Calculated properties

| Crystal | Symmetry | Case | Theory | Maximum atomic displacement in the host lattice [Å] |
|---|---|---|---|---|
| C15 CaIr$_2$ | - | neutral $\mathrm{B_{i}}$, simulation box of 24 atoms | PBEsol | 0.585 |
| Ag$_3$Al$_4$ | I4/mmm, #139 | neutral $\mathrm{Ag_{i}}$, simulation box of 35 atoms | PBEsol | 1.206 |
| hcp aluminum | - | neutral $\mathrm{Al_{i}}$, simulation box of 48 atoms | PBEsol | 1.377 |
| GaInSSe | R3m, #160 | neutral $\mathrm{H_{i}}$, simulation box of 28 atoms | PBE+D3(BJ) | 0.572 |